At the PBEsol on HSE06 geometries level, the silicon-calcium pair (Si_Hf–Ca_Hf) in monoclinic HfO₂ (charge -1, spin 1/2, about C1 symmetry, nucleus: Si with 5 O at 1.67 to 1.84 Å, part of the defect, 1.73 Å from the atom with the most spin) (remark: this charge is never the stable one) shows a net spin on the atom (in its Voronoi cell) of -0.002 electrons.
According to r2SCAN on HSE06 geometries, the lithium-boron pair (Li_Al–B_Al) in AlN (charge 0, spin 1, about C1 symmetry, nucleus: B with 4 N at 1.61 to 1.66 Å, part of the defect, 1.61 Å from the atom with the most spin) has a quadrupole coupling eQVzz/h of ¹¹B of 0.29 MHz and a net spin on the atom (in its Voronoi cell) of -0.016 electrons.
According to rev-vdW-DF2, an ordered monolayer of the phosphonic acid C6H7O3P (R-PO(OH)2 → RPO3H* + ½ H2, R = phenyl) on uncoated beta-Mo₂N(001) (surface density 3.69 molecules per nm², 2 in each cell) (remark: not checked against measurements; r2SCAN+rVV10's magnetism here may be an artefact) has a work function of the uncoated surface of 4.13 eV.
At the HSE06-D3(BJ)//r2SCAN+rVV10 with a ωB97M-V cluster correction level, the reaction GeH3(g) + H* → GeH4(g) (abstraction by a radical) at a surface Ge atom on H-covered Ge(110) (lateral cell area of 1.36 nm²) (remark: not checked against measurements) shows a reaction energy (from the separated reactants to the separated products) of -0.57 eV, a reaction energy (from the separated reactants to the adsorbed products, before desorption) of -0.78 eV and a desorption energy of the gaseous product of 0.22 eV.
According to RPBE, Rh on Co's site at the basal ⟨a⟩ edge dislocation in Co (P63/mmc) (Burgers vector 1/3⟨11-20⟩, line along ⟨1-100⟩, glide plane (0001), one defect per 8.7 Å of line) has a distance from Rh to its nearest atom (in the bulk) of 2.54 Å, a Löwdin charge of Rh (in the bulk) of -0.15 e and a Hirshfeld moment of Rh (in the bulk) of 0.61 μB.
According to dielectric-dependent range-separated hybrid r2SCAN, As on S's site in free-standing monolayer 2H-MoS2 (remark: a charge is only barely stable; such values missed their lab check) has a transition level above valence band (+1/0) of 0.12 eV, a transition level below conduction band (+1/0) of 2.64 eV and a transition level relative to the vacuum level (+1/0) of -6.54 eV.
According to DD-r2SCAN, the hydrogen-vacancy pair (Hᵢ–V_C) in cubic diamond (C) (N↑ − N↓ equivalent to 0 μB at q = +1 and 1 μB at q = 0) (remark: may be a broken-symmetry spin state) has a mass-weighted displacement ΔQ between the charge states (+1/0) of 0.32 amu^½ Å and a largest displacement of an atom between the charge states (+1/0) of 0.05 Å.
According to rev-vdW-DF2, the sublimation 1/3 Sn3(Me)6S3(s) → SnC2H6S(g) (molecular P43212 phase with a 4-formula-unit primitive cell) (remark: this method missed its lab check on differences between like compounds) has a change in zero-point energy on sublimation of -5.6 kJ/mol.
At the r2SCAN on HSE06 geometries level, Al on Si's site next to Si on C's site in 4H-SiC (P63mc) (4H polytype, charge 0, spin 1/2, on the quasi-cubic site of C and the quasi-cubic site of Si, about C3v symmetry, nucleus: C with 4 Si at 1.87 to 1.89 Å, 5.86 Å from the atom with the most spin, mean of 6 alike) (remark: in a test radical the isotropic part was over 25% off the all-electron value) shows an isotropic ¹³C hyperfine coupling a of 2.51 MHz and an axial ¹³C hyperfine coupling b (A∥ = a + 2b) of 0.60 MHz.
According to PBEsol at r2SCAN's lattice, the lanthanum-carbon pair (La_Al–C_Al) in sapphire (Al₂O₃) (charge +2, C1 symmetry, local vibrational mode: the highest of 3) (remark: its lab check passed, but had no case like this) has a harmonic wavenumber of 1428 cm-1.
At the LAK on r2SCAN geometries level, a Ga atom (bonded to 4 O at 1.80 to 1.87 Å) in non-crystalline In–Ga–Zn oxide with [In]:[Ga]:[Zn] = 10:1:1 (defect-free, melt-quenched sample 6) (remark: such values missed their lab check; a learned potential made the glass) shows a quadrupole coupling C_Q of ⁷¹Ga of 15.4 MHz.
According to r2SCAN+rVV10, a neutral Be atom on In's site in clean (110)-oriented InP surface (lateral cell area of 1.47 nm²) has a Bader charge of the Be atom (in the top atomic layer) of 1.61 e, a Bader charge of the Be atom (in the second atomic layer) of 1.61 e, a Bader charge of the Be atom (in the third atomic layer) of 1.61 e, a Bader charge of the Be atom (in the fourth atomic layer) of 1.61 e and a Bader charge of the Be atom (in the sixth atomic layer) of 1.61 e.
According to optB86b-vdW on r2SCAN geometries, Bi on Ti's site in Ti5Si3 (P63/mcm) (the lowest of the inequivalent sites) (remark: not checked against measurements) has a solution energy (against bulk Bi and bulk Ti) of 3.28 eV.
According to r2SCAN+rVV10, the reaction Si-H* + AlMe2Cl → Si-Me* + AlHMeCl (ligand's swap with surface hydrogen) on Si(100)-(2×1), with one H on each dimer atom (1.18 nm² cell) (remark: its k-points omit Γ, so the gap may be too wide) has a highest occupied level of the slab (before the step, relative to vacuum) of -5.25 eV, a lowest unoccupied level of the slab (before the step, relative to vacuum) of -3.56 eV and a highest occupied level of the slab (after the step, with any gaseous product gone, relative to vacuum) of -5.09 eV.
At the r2SCAN meta-GGA level, Al on La's site in hexagonal La2O3 (P-3m1) shows a Bader charge of the Al atom (defect charge +2) of 2.56 e, a Bader charge of the Al atom (defect charge 0) of 2.56 e and a Bader charge of the Al atom (defect charge -1) of 2.55 e.
According to ωB97M-V/SMD//B3LYP-D4, the Ta-N bond-breaking reaction in wet etching of an oxidized tantalum nitride surface (modeled as the cluster TaO(OH)₂-NHTaO(OH)₂) by aqueous HF (microsolvated by 3 extra waters, 1 mol/L etchant, metal binds the entering ligand first) (remark: this method missed its lab check; the metal has fewer neighbors than in many solids, so may react far more easily than its film; the metal may hold too few waters; ωB97M-V's barriers on metals are below measured ones; forms with a further bridge, which can be much lower, were left out) has a gas-phase electronic part of the Gibbs energy barrier at 25 °C of 126.4 kJ/mol, a continuum solvation part of the Gibbs energy barrier at 25 °C of -76.1 kJ/mol, a zero-point part of the Gibbs energy barrier at 25 °C of 2.2 kJ/mol, a thermal enthalpy part of the Gibbs energy barrier at 25 °C of -1.1 kJ/mol and an entropic (-TΔS) part of the Gibbs energy barrier at 25 °C of 0.3 kJ/mol.
According to rev-vdW-DF2, subsurface interstitial H under the Al-terminated γ-TiAl(110) surface (indices of the four-atom cell, the most weakly bound atom of an adsorbed layer of 10.2 H atoms/nm² (7 per cell), with the others left on the surface, most stable site up to 2.15 Å deep) has a vibrational frequency of H in the fixed host (lowest of three modes) of 294 cm⁻¹, a vibrational frequency of H in the fixed host (middle of three modes) of 1015 cm⁻¹ and a vibrational frequency of H in the fixed host (highest of three modes) of 1112 cm⁻¹.
At the GGA-PBEsol level, Ti at the coincidence-site-lattice interface Rh(111)/bcc Ta(110) (Γ = 1/0.75 atoms/nm², 6:5 interface supercell, twisted by 19.5°, Ta lattice strained -0.4% and -2.4%) (remark: not checked against measurements; an idealized interface, with no sites tried inside the Ta) shows a segregation energy from a substitutional site in bulk Rh (negative if bound) (most stable site) of 0.02 eV.
According to DD-PBE0 on HSE06 geometries, a manganese substitutional on silicon in Si₂N₂O (No. 36) (charge -1, spin 2, about C1 symmetry, nucleus: Si with 1 O at 1.62 Å and 3 N at 1.68 to 1.74 Å, 3.01 Å from the atom with the most spin) has a net spin on the atom (in its Voronoi cell) of 0.011 electrons.
At the r2SCAN+rVV10 level, the reaction P-O + CH3OH → P-OCH3 + H-O of one molecule with one P-O bond in B/P co-doped amorphous silica (3 B and 2 P per 14 Si, Si₂₈B₆P₄O₇₅ supercell) (activated complex at one representative 1.57 Å bond, target P linked to 4 O, leaving-group O linked to 1 P and 1 Si at 163° to that bond) (remark: the glass is a bond-switching model; other bonds change too; the highest of 2 saddles; the H passes by way of another atom; a higher saddle may lie on the way) shows a Bader charge of the attacked P of 3.74 e, a Bader charge of the leaving O of -1.53 e, a Bader charge of the molecule's O of -1.36 e and a Bader charge of the transferred H of 0.68 e.
According to HSE06-D3(BJ) on r2SCAN+rVV10 geometries, a bilayer of H-WSTe (S-W-Te from the bottom) sliding from AbA BaB to AbA CbC stacking (stacking listed bottom to top, anions in uppercase) (remark: not checked against measurements) has a change in the electrostatic potential step (vacuum above minus below) of -50.4 mV and a switchable 2D polarization (half the magnitude of the change in the vertical dipole per area) of 0.223 pC/m.
According to r2SCAN + Landauer transport, W replacing Ni at a (101) twin boundary in NiSi (MnP-type) (1.98 solutes per nm² of boundary) (remark: this method missed its lab check on pure metals' clean boundaries; a lower structure may exist; may not be converged) has a specific resistance added to the clean boundary's of 1.26 fΩ m², a specific resistance of 2.93 fΩ m², a mean electron reflection probability of 64.7 % and a Landauer conductance per area of 0.2206 ×10¹⁵ S/m².
According to LC-ωPBE-D3(BJ)/SMD//B3LYP-D4 with no outer waters, the aqueous-phase ligand exchange [Sc(C₆H₄O₂)(H₂O)₄]⁺ + C₆H₄O₂²⁻ → [Sc(C₆H₄O₂)₂(H₂O)₂]⁻ + 2 H₂O (ligand, in any protonation state: catecholate) (remark: the same calculation in ωB97M-V/SMD missed its lab check; the method's mean absolute error on like measurements is 10.4 log units) has a log10 of the binding constant at 25 °C of 27.6.
At the RPBE//rev-vdW-DF2 level, the reaction Ta(CH3)3Cl2* → Ta(CH3)3Cl* + Cl* on Si-terminated TaSi2(10-12) precovered with 7.9 Cl per nm² (1.53 nm² cell) (remark: the surface itself rearranges; the layer rearranges into a lower form than its reference; the layer has a lower arrangement that the search missed; counts from the reactant's rearranged layer; the top may be too high, as its layer is in a higher form than the reactant's; may include a further rebuilding of the surface; no saddle was found on the path; the reactant is unbound in this method, so this means little) shows an energy of the proposed path's top above the adsorbed reactant of 1.86 eV.